KCuTe (P63/mmc) / HSE06 hybrid DFT / theoretical minimum direct band gap: 1.61 eV / D_calc: 4.35 g cm⁻³ / energy relative to competing phases: -44 meV/atom
Ti4N (C2/m) / r2SCAN meta-GGA / shear modulus: 91 GPa / Young modulus: 228 GPa
CaIrO3 (Pnma), (010) surface / r2SCAN meta-GGA / hydrogen adsorption energy calculated with the r²SCAN functional: -0.85 eV / E_ads of CO (r2SCAN): -2.122 eV / atomic hydrogen adsorption energy minus CO adsorption energy from the r²SCAN meta-GGA: 1.27 eV
Be2Si2AsP3 (C2), Ni at an interstitial site / the study of a defect (r2SCAN, against HSE06's band edges) / ΔHf of the defect at EF = E_VBM + Eg/2 in its most favorable growth limit: 1.70 eV / midgap interstitial formation energy E_form relative to the elemental phase: 1.12 eV
RbLaSiS4 (Pnma) / r2SCAN meta-GGA / theoretical energy band gap: 3.19 eV
Cd4BeTe5 (I-4m2) / r2SCAN+rVV10 / magnetic moment: 0.00 μB/atom
Y5Ge2Sb2 (Cmce) / r2SCAN meta-GGA / surface energy γ of the lowest-energy face in its most stable termination: 0.73 J/m² / work function Φ for the most stable facet and termination: 4.11 eV
SbO(PO4) (C2/c) / QSGW / minimum vertical gap Eg,dir in qsGW: 7.45 eV
BT2 (BaTi2O5) (C2) / r2SCAN meta-GGA / Eb (hydrogenic donor): 28.4 meV / donor Bohr radius: 7.5 angstrom / effective static dielectric constant seen by a point charge: 32.3
ScMg5 (Cmmm) / r2SCAN meta-GGA / shear modulus: 19 GPa / Young modulus: 51 GPa
Al9Sb8N (P1) / r2SCAN meta-GGA / atomic volume: 26.9 Å^3/atom
AgAuS (P2_1/m) / r2SCAN meta-GGA / theoretical energy band gap: 0.71 eV
Fe3GaGe2 (P6/mmm) / r2SCAN meta-GGA / enthalpy of formation: -0.09 eV per atom
CuCd2GaSe4 (I-42m) / r2SCAN meta-GGA / enthalpy of formation: -0.65 eV per atom
CaSn4Te5 (I4/m) / r2SCAN+rVV10 / theoretical minimum direct band gap: 0.79 eV
HgSn3SbP (P2_1/m), B at an interstitial site / r2SCAN+rVV10 / binding energy (BE) of one additional B atom: -0.90 eV / change in cell volume induced by one extra boron atom: -0.5 Å^3 / change in total cell magnetisation on addition of one boron atom: 0.00 Bohr magnetons
La2Si3O9 (P6_3/m) / r2SCAN0 / magnetic moment: 0.00 μB/atom
CuGeSiP3 (Cm) / DFT-LDA / bulk elastic modulus: 102 GPa
strontium lanthanum gallate (SrLaGaO4) (P2_12_12_1) / HSE06 hybrid DFT / magnetic moment: 0.00 μB/atom
Sc9Ga3O2 (P-3m1) / r2SCAN meta-GGA / bulk elastic modulus: 94 GPa
Na2Mn(SO4)2 (C2/c) / r2SCAN+U+rVV10 / D_calc: 3.15 g cm⁻³ / energy relative to competing phases: -1 meV/atom
ZrSi2O6 (C2/c) / HSE06 hybrid DFT / theoretical minimum direct band gap: 6.01 eV / theoretical band-gap energy (incl. SOC): 5.96 eV / D_calc: 3.37 g cm⁻³ / energy relative to competing phases: 70 meV/atom
ZnInPTe (R3m) / HSE06 with spin-orbit coupling where it matters, at 300 K / hole density-of-states effective mass (HSE06): 0.38 mₑ
Hf2Ti3Ge4 (Pnma) / r2SCAN+rVV10 / enthalpy of formation: -0.85 eV per atom